hexagonal ScTiSb (P6_3/mmc) / r2SCAN+rVV10 / shear modulus 17 GPa / Young's modulus 48 GPa